{"compound": "cubic yttrium(III) oxide", "system": "complex of a calcium-on-yttrium substitution and a silicon-on-yttrium substitution (CaY–SiY), charge +1, C1 symmetry, local vibrational mode: the 4th highest of 4, mainly a stretch of O-Si", "method": "r2SCAN", "share of the mode's kinetic energy (on an O 1.69 Å from the defect's Si, the higher in share of 2 such)": 0.45, "share of the mode's kinetic energy (on an O 1.67 Å from the defect's Si)": 0.21, "share of the mode's kinetic energy (on an O 1.68 Å from the defect's Si)": 0.11, "share of the mode's kinetic energy (on an O 1.69 Å from the defect's Si, the lower in share of 2 such)": 0.10, "share of the mode's kinetic energy (on the defect's Si)": 0.10}
{"compound": "GaN (gallium(III) nitride)", "system": "complex of a lithium-on-gallium substitution and a manganese-on-gallium substitution (LiGa–MnGa), charge -1, Cs symmetry, local vibrational mode: the 6th highest of 7, mostly of atoms other than the defect's Li, in a phonon gap", "method": "r2SCAN", "share of the mode's kinetic energy (on an N 2.19 Å from the defect's Li)": 0.67, "share of the mode's kinetic energy (on a nearby Mn)": 0.09, "share of the mode's kinetic energy (on a nearby Ga)": 0.08}
{"compound": "HfO2", "space_group": "Pca21", "system": "Si on Hf's site next to Y on Hf's site, charge -1, C1 symmetry, local vibrational mode: the highest of 3, mainly a stretch of O-Si", "method": "r2SCAN", "share of the mode's kinetic energy (on a nearby O)": 0.39, "share of the mode's kinetic energy (on an O 1.68 Å from the defect's Si, the higher in share of 2 such)": 0.20, "share of the mode's kinetic energy (on the defect's Si)": 0.13, "share of the mode's kinetic energy (on an O 1.68 Å from the defect's Si, the lower in share of 2 such)": 0.03}
{"compound": "2H-tungsten(IV) selenide", "system": "complex of a nitrogen-on-selenium substitution and a missing selenium atom (NSe–VSe), 2H polytype, at the measured lattice, charge -1, C1 symmetry, local vibrational mode: the 3rd highest of 4", "method": "r2SCAN", "remark": "the ground state's spin is unsure", "share of the mode's kinetic energy (on the defect's N)": 0.96, "angle of the motion from the c axis (for the defect's N) [degrees]": 71}
{"compound": "bixbyite indium sesquioxide", "system": "complex of a nitrogen-on-oxygen substitution and a zinc-on-indium substitution (NO–ZnIn), charge +3, C1 symmetry, local vibrational mode: the highest of 3", "method": "r2SCAN", "share of the mode's kinetic energy (on the defect's N)": 0.56, "share of the mode's kinetic energy (on an O 1.34 Å from the defect's N)": 0.24, "share of the mode's kinetic energy (on an O 1.35 Å from the defect's N)": 0.20, "angle of the motion from a ⟨100⟩ direction (for the defect's N) [degrees]": 22}
{"compound": "InP (indium(III) phosphide)", "system": "complex of an oxygen-on-phosphorus substitution and antisite phosphorus on the indium sublattice (OP–PIn), charge +1, C3v symmetry, local vibrational mode: the 2nd highest of 7 found about its light atoms, 2-fold degenerate", "method": "r2SCAN", "remark": "further local modes may be missing", "share of the mode's kinetic energy (on the defect's P)": 0.45, "share of the mode's kinetic energy (on a P 2.27 Å from the defect's P, the highest in share of 3 such)": 0.18, "share of the mode's kinetic energy (on a P 2.27 Å from the defect's P, the 2nd highest in share of 3 such)": 0.17, "share of the mode's kinetic energy (on a P 2.27 Å from the defect's P, the 3rd highest in share of 3 such)": 0.17}
{"compound": "zircon (ZrSiO₄)", "system": "complex of a missing zirconium atom and a hydrogen interstitial (V(Zr)–Hᵢ), charge -3, C1 symmetry, local vibrational mode: the only one, mainly a stretch of O-H", "method": "r2SCAN", "share of the mode's kinetic energy (on the defect's H)": 0.94, "share of the mode's kinetic energy (on an O 0.97 Å from the defect's H)": 0.06, "angle of the motion from the c axis (for the defect's H) [degrees]": 85}